LAK on r²SCAN geometries run on amorphous phase of In-Ga-Zn-O with 2:1:3 cation stoichiometry, Zn atom (bonded to 4 O at 1.93 to 1.97 Å), quenched sample no. 5, free of defects (remark: such values missed their lab check; a learned potential made the glass; the sign means little, as η is near 1) finished: ⁶⁷Zn quadrupole coupling C_Q (eQV_zz/h) = 12.6 MHz
DD-RSH-CAM run on LiNbO3-type LiTaO3, Ag on the Ta site finished: emission bandwidth at 300 K for electron capture by a center of charge -2 = 0.78 eV
DFT (LDA) run on polar o-HfO2 with 6.25% of the cations replaced by Gd and 1.56% of the O sites left vacant as compensation, lattice-matched to the polar phase's (111) plane under +2% biaxial strain, own minimum-energy orientation, cation disorder from a single Hf30Gd2O63 SQS (remark: not checked against measurements) finished: shortest edge length of the pseudo-cubic unit cell = 5.039 Å, intermediate edge length of the pseudocubic cell = 5.063 Å, longest pseudocubic lattice constant = 5.237 Å
rev-vdW-DF2 run on otherwise H-covered Si(110), band of the bend of SiH bonded to three Si (the higher in wavenumber of 2 such; one mode per cell) at the reacting site after the step Si2H6(g) → SiH3* + SiH3* (at two bonded surface atoms (bare Si and bare Ge)), 1.3 nm² cell (remark: the product may have lower forms) finished: harmonic normal-mode frequency = 635 cm^-1
HSE06-D3(BJ)//r²SCAN+rVV10 run on β-Si3N4(0001) functionalized with 6.0 NH2 and 6.0 NH per square nanometer, reaction N-H* + BMe3 → N-BMe2* + CH4 (first ligand exchange), simulation cell of area 1.50 nm² (remark: not checked against measurements) finished: reactant adsorption energy (negative if bound) = -0.96 eV, energy of the separated products relative to the separated reactants = -1.46 eV, relative energy of the adsorbed product state before desorption (separated reactants = 0) = -1.59 eV, E_des of the gas-phase product = 0.13 eV
transition-state theory on rev-vdW-DF2//r²SCAN+rVV10 run on YF3(010) slab, ligand transfer F* + AlCl(CH3)2 → Cl* + AlF(CH3)2, which hands Cl to a top Y atom (originally bonded to 8 F), cell area 1.66 nm² (remark: r2SCAN+rVV10 missed its lab check on barriers; a higher saddle may lie on the way; a lower path may exist; the products lie above the transition state) finished: log10 of the first-order rate constant in s⁻¹ for reaction of the adsorbed reactant at 150 °C = 8.5, log10 of the first-order rate constant in s⁻¹ for reaction of the adsorbed reactant at 250 °C = 9.3, log10 of the first-order rate constant in s⁻¹ for reaction of the adsorbed reactant at 350 °C = 9.8
harmonic transition-state theory on RPBE//rev-vdW-DF2 run on Si3H8* → SiH3SiHSiH3* + H* elementary reaction on Si-terminated MnP-type RhSi ((011) facet, axes b < a < c) with an F precoverage of 10.1 per nm², A = 1.58 nm² (remark: the layer has a lower arrangement that the search missed; the surface itself rearranges; counts from the reactant's rearranged layer; the top may be too high, as its layer is in a higher form than the reactant's; may include a further rebuilding of the surface; any barrier to entering the layer is left out; DFT didn't follow the whole path) finished: log10(reaction probability per collision from the gas) at 300 °C, site blocking by the layer ignored = -13.2
r²SCAN+rVV10//rev-vdW-DF2 run on Co(CH3N(CH2)CH2CH2N(CH3)CH3) adsorbed on Al/Co-terminated CoAl(110) precovered with 5.5 AlCl per nm², A = 0.91 nm² (remark: the same calculation in rev-vdW-DF2 missed its lab check on clean surfaces; the energy of spin polarization is rev-vdW-DF2's; an adsorbed state may be short-lived; the slab's lower magnetic state isn't used) finished: formation energy taking Co(s), CH4(g), NH3(g) and H2(g) as the reference states = 6.50 eV
r²SCAN+rVV10//rev-vdW-DF2 run on loss of one H atom from adsorbed COOH to the Ir(100) surface, leaving CO2* and H* (remark: not checked against measurements) finished: energy change of the surface reaction, each species adsorbed on its own = 0.10 eV
PBEsol ΔSCF on r²SCAN+rVV10 geometries run on TiN(111) with a full NH adlayer extending the nitrogen sublattice, N atom (in C8H24N4Ta; bonded to 2 C and Ta; accepting an H bond from N; one of 4 alike) of the adsorbed product of the step N-H* + Ta(NMe2)5 → N-Ta(NMe2)4* + HNMe2, surface coverage 1.08 nm⁻² (remark: not checked against measurements; an idealized termination; the product may have lower forms; the hole is probably overscreened in this small cell) finished: core-level N 1s binding-energy shift (relative to N bonded to 2 C and Ta in gaseous Ta(NMe2)5, a mean over 5 such atoms, after adding the adsorbate-free surface's work function) = -2.06 eV
PBEsol ΔSCF on r²SCAN+rVV10 geometries run on clean Cu(110), Cl atom (in ClH2Si; bonded to Si) of the adsorbed product of the step SiH2Cl2 → SiH2Cl* + Cl*, surface coverage 0.93 nm⁻² (remark: not checked against measurements; the product may have lower forms) finished: Cl 2p3/2 binding energy shift relative to Cl bonded to Si in gas-phase SiH2Cl2 (work function of the adsorbate-free surface added) = -2.95 eV
RPBE on r²SCAN geometries run on RuSi in Pm-3m, dissolved Ir, rich limits set by the pure elements or spontaneous vacancies, ignoring other compounds (remark: the same calculation in r2SCAN missed its lab check; this route is in doubt) finished: Q (V_Ru mechanism, equilibrium, Ru-rich, from the most stable site) = 4.63 eV, activation energy for Si-vacancy-mediated diffusion at equilibrium under Ru-rich conditions, referenced to the most stable site = 4.12 eV, activation energy for Ru-vacancy-mediated diffusion at equilibrium under Si-rich conditions, referenced to the most stable site = 4.16 eV, Q (V_Si mechanism, equilibrium, Si-rich, from the most stable site) = 5.53 eV
rev-vdW-DF2 on r²SCAN+rVV10 geometries run on Y2Si2O7 (amorphous), one H2 molecule, deepest energy well in a single cell, centered 2.5 Å from the closest atom of the undisturbed matrix, with a closest contact of 2.17 Å between H and O (remark: not checked against measurements; a learned potential made the glass) finished: E(host + dissolved gas) − E(host) − E(free gas) = -0.15 eV
RPBE on r²SCAN geometries run on ZrB2 in P6/mmm, vacancy-mediated migration of Os, substitutional on the Zr site, paired with V_Zr (remark: not checked against measurements; activation energies built on it missed their lab check) finished: Em in the (001) plane = 5.07 eV, upper bound on the migration barrier for three-dimensional diffusion = 7.26 eV, highest saddle-point energy for solute jumps, relative to the most stable solute–vacancy pair = 4.30 eV
r²SCAN+rVV10 run on amorphous Na2Si2O5, one He atom, at one cell's lowest site, centred 2.51 Å from the nearest atom of the undisturbed glass, closest contact He to Na 2.54 Å, at rest (remark: a learned potential made the glass) finished: largest harmonic wavenumber of the guest species with the host immobilized = 190 cm^-1, 2nd largest harmonic wavenumber of the guest species with the host immobilized = 130 cm^-1, ω_harm of the guest (3rd highest mode, fixed host) = 80 cm^-1
transition-state theory on r²SCAN+rVV10 run on Ta3N5 (amorphous), one Ar atom, at one cell's bottleneck, in a ring of 5 Ta and 5 N atoms, centred 0.77 Å from the nearest atom of the undisturbed glass, closest contact Ar to N 2.65 Å (remark: not checked against measurements; a learned potential made the glass; bonds of the glass change; a lower path may be missing; uncertain by an order of magnitude or more; a real film may be far more permeable) finished: log₁₀[P/(mol m⁻¹ s⁻¹ Pa⁻¹)] (that cell, dilute gas, 25 °C) = -127.0, log₁₀[P/(mol m⁻¹ s⁻¹ Pa⁻¹)] (that cell, dilute gas, 200 °C) = -85.3, log₁₀[P/(mol m⁻¹ s⁻¹ Pa⁻¹)] (that cell, dilute gas, 400 °C) = -64.2
DFT-HSE06 run on AlSb, B interstitial defect (remark: a charge may not be stable; a lower state may be missing; a further charge may be stable; this method missed its lab check) finished: lowest value of q among the stable charge states = -2 e
LAK on r²SCAN geometries run on amorphous In-Zn-O with In:Zn = 1:1, O atom (bonded to 1 In and 3 Zn; 3.43 Å from the defect) at interstitial H (charge +1; as a hydroxyl; nearest metals Zn at 2.5 Å, Zn at 2.5 Å, In at 2.6 Å, Zn at 2.9 Å and Zn at 2.9 Å) (remark: such values missed their lab check; a learned potential made the glass) finished: ¹⁷O C_Q = 3.07 MHz
r²SCAN with a full core hole run on amorphous phase of In-Ga-Zn-O with 1:1:2 cation stoichiometry, O atom (neighbours Zn at 1.82 Å (which has 4 O), Zn at 1.91 Å (4 O), In at 2.14 Å (6 O)), quenched structure 8, no defects, broadening of 1 eV, energy axis shifted so the ZnO peak matches experiment (remark: such values missed their lab check; a learned potential made the glass) finished: position of the 5th of 6 absorption peaks at the O K edge = 544.4 eV, position of the 6th of 6 absorption peaks at the O K edge = 547.2 eV
RPBE on rescaled rev-vdW-DF2 geometries run on Al/Ru-terminated RuAl(110) with one Ru atom in the outermost plane replaced by Sn (remark: the same calculation in rev-vdW-DF2 missed its lab check on pure metals) finished: E_sub (Sn replacing Ru, solid α-Sn and solid Ru references) = -0.86 eV, ΔE_seg (this site minus the equivalent site at 4.2 Å depth) = -2.33 eV
DFT (LDA) run on layered hexagonal phase of Al0.75Sc0.25N containing zinc at 2.08% and zirconium at 2.08% of the cation sites, constrained to stay flat, σ = 0, single SQS configuration, Al34Sc12ZrZnN48 (remark: not checked against measurements) finished: a-axis lattice constant = 3.384 Å, c lattice parameter = 4.235 Å
RPBE run on CdSe in F-43m, in tension along [100], other stresses relaxed (remark: past the first instability in r2SCAN) finished: Cauchy stress at 27.5% tensile strain = 10.0 GPa, Cauchy stress at 30% tensile strain = 10.9 GPa, Cauchy stress at 32.5% tensile strain = 11.8 GPa, Cauchy stress at 35% tensile strain = 12.5 GPa, Cauchy stress at 37.5% tensile strain = 13.2 GPa, Cauchy stress at 40% tensile strain = 13.7 GPa
harmonic transition-state theory on optB88-vdW//rev-vdW-DF2 run on the reaction (CH3)2NNH2* → N(CH3)2* + NH2* on Ru(0001) precovered with 1.9 (Cp) per nm², 1.59 nm² cell (remark: the same calculation in rev-vdW-DF2 missed its lab check on clean surfaces' barriers; any barrier to entering the layer is left out; may be too fast, as any rise to the separated fragments isn't counted) finished: log10(reaction probability per collision from the gas) at 300 °C, site blocking by the layer ignored = 0.0
DFT-HSE06 run on Si vacancy near the interface of an Al2O3 layer on 4H-SiC(0001), interface 1 between Al2O3 and the Si face, (0001), of 4H-SiC, site 0.8 Å into the 4H-SiC, bonded to 3 C and 1 O (remark: one site in one model; the defect moves or rebonds away from this site; this method missed its lab check) finished: isotropic 17O hyperfine parameter at the most spin-polarized atom in charge state -3 = -27.4 MHz